r²SCAN+rVV10 predicts that the band of the bend of OH bonded to Hf and Si (mixed with the torsion of OH bonded to B; the lower in wavenumber of 2 such; one mode per cell) at the reacting site after the step B-O-H* + Hf(NMe2)4 → B-O-Hf(NMe2)3* + HNMe2 (earlier: BCl3 binds at O-H and loses Cl as HCl, then H2O replaces the grafted group's Cl with OH, releasing HCl (twice)) on OH-terminated α-cristobalite SiO2(101) with 4.9 single Si-OH groups per nm² (1.6 nm² surface cell) (remark: such values missed their lab check in r2SCAN+rVV10; the product may have lower forms; less sure, as it couples to atoms that were held) has a harmonic normal-mode frequency of 519 cm-1.

rev-vdW-DF2 predicts that H atom adsorbed on Ru–Si-terminated CsCl-structured RuSi(110) bearing 3.1 Cl/nm² (supercell area of 0.97 nm²) (remark: this method missed its lab check on clean surfaces) has a reaction energy of formation from gaseous H2 of -0.26 eV and an adsorption energy relative to that on the clean surface (positive = destabilized) of -0.04 eV.

DD-PBE0 on HSE06 geometries predicts that a defect pair of a vanadium-for-Si substitution and a vacant C site in 4H-SiC (4H polytype, charge -2, spin 1/2, on the hexagonal site of C and the quasi-cubic site of Si, about Cs symmetry, nucleus: Si with 3 C at 1.92 to 1.96 Å and 1 V at 2.58 Å, 2.58 Å from the atom with the most spin, mean of 2 alike) (remark: the isotropic part lacks core polarization) has an isotropic hyperfine constant a(²⁹Si) of 76.6 MHz and a ²⁹Si anisotropic hyperfine parameter b (with A∥ = a + 2b) of 4.00 MHz.

PBE0-D3(BJ)//ωB97X-D3(BJ) predicts that the gas-phase protolysis Al(CH3O)(CH3)2 + CH3OH → Al(CH3O)2(CH3) + CH4 has a reaction enthalpy ΔH_r (298 K) of -131.9 kJ mol⁻¹.

PBEsol on HSE06 geometries gives the Mg–H complex (Mg_Hf–H_i) in ordered Hf0.5Zr0.5O2 (Pc) (polar orthorhombic phase, Hf and Zr in alternate (001) planes, charge 0, spin 1/2, about C1 symmetry, nucleus: Zr with 7 O at 2.02 to 2.28 Å, 2.27 Å from the atom with the most spin) (remark: this charge is never the stable one) a ⁹¹Zr nuclear quadrupole coupling constant (NQCC) of -30.1 MHz and a spin density integrated over the atom's Voronoi cell of -0.009 electrons.

r2SCAN gives a Ni-for-Ga substitution (Ni_Ga) in cubic ordered Ga0.875Al0.125As (F-43m) (atomically ordered alloy, substitution at the 4a Wyckoff site, 4 neighbouring As atoms, average site–As distance 2.46 Å) a net atomic charge of Ni from Bader analysis, defect charge state 0 of 0.37 e, a net atomic charge of Ni from Bader analysis, defect charge state -1 of 0.33 e and a net atomic charge of Ni from Bader analysis, defect charge state -2 of 0.19 e.

PBEsol ΔSCF on r²SCAN+rVV10 geometries gives a surface O atom (bonded to 2 Al, and to Al of the adsorbate; 0.1 Å below the adsorbate-free surface's top heavy atom) beside the adsorbed product of the step O-H* + Al(OiPr)3 → O-Al(OiPr)2* + iPrOH on hydroxylated α-Al2O3(0001), with 15.3 bridging OH per nm² (coverage 0.73 per nm²) (remark: its lab check passed, but had no case like this; the product may have lower forms) an O 1s core ionization energy (relative to the vacuum level of the surface with no adsorbate, calibrated using one experimental peak) of 534.01 eV and an oxygen 1s core-electron binding energy shift (ΔCEBE) from the same level in the substrate of -0.33 eV.

B3LYP-D4/C-PCM gives aqueous Ge-Si scission with F⁻ as the etching species (GeH2F-SiH3 cluster for SiGe) (extra explicit H2O: 3, etchant: 1 mol/L, pathway: direct, no adduct) (remark: this method missed its lab check; ωB97M-V's barriers for Ge and SiGe are far above those from measured etch rates) a ΔG at 25 °C from the lower to the upper of the two points defining the ωB97M-V barrier of 167.6 kJ mol⁻¹.

HSE06 ΔSCF predicts that a Si atom (bonded to 3 Si at 2.41 to 2.52 Å; 1.8 Å from the defect's centre; 8.4 Å into the Si from the interface) at a Si vacancy (charge -1; spin moment 1 μB; 7.6 Å into the Si from the interface) in a stack of SiO2 on Si(001) under 1.5% biaxial tensile strain (remark: atoms' shifts narrowly missed their lab check; one small model of the interface; the mean of any spin-split line; includes a move of the unpaired electrons, which photoemission may not show; the frozen core made Si's shifts 12% too large in test molecules) has a Si 2p core-level shift relative to the same atom in the defect-free structure of 0.16 eV.

HSE06 predicts that interstitial H near the amorphous Al2O3/β-Ga2O3(-201) interface (site in a-Al2O3 at 4.2 Å from interface no. 2, bound to 1 O in the +1 state and to 2 Al in the -1 state) (remark: one site in one model; a metastable level; its depth differs with its charge; this method missed its lab check; includes rebonding) has a vertical level above valence band of β-Ga2O3 (charge -1 to 0) of 0.97 eV, an E_rel (q: -1 → 0, after the vertical transition) of 2.43 eV and a configuration-coordinate difference ΔQ between the 0 and -1 charge states of 5.2 amu^½ Å.

LAK on r²SCAN geometries predicts that an H atom (of a hydroxyl; nearest O at 1.016 and 2.77 Å; its O has Zn at 2.10 Å (which has 4 O), In at 2.15 Å (5 O), In at 2.23 Å (5 O); H at 1.260 Å) at two interstitial H from a split H2 (charge 0; as one H on metal and a hydroxyl; the metals nearest to either H are Zn at 1.8 Å, In at 2.0 Å, Zn at 2.5 Å, In at 2.6 Å and In at 2.6 Å) in a-InZnO (In:Zn = 2:1) (remark: such values missed their lab check, which had only other elements; a learned potential made the glass) has a C_Q (e²qQ/h) of ²H of 0.167 MHz and an electric field gradient asymmetry parameter of 0.06.

r2SCAN predicts that vacancy-mediated migration of La in hexagonal Ti5Si3 (P63/mcm) (Ti sublattice, paired with V_Ti, rich limits at the elemental references or the onset of spontaneous vacancy formation, other compounds not considered) (remark: this method missed its lab check; an upper bound; diffusion in real samples may be far faster) has a diffusion activation energy at the equilibrium vacancy concentration under Ti-rich conditions of 5.38 eV and a diffusion activation energy at the equilibrium vacancy concentration under Si-rich conditions of 4.07 eV.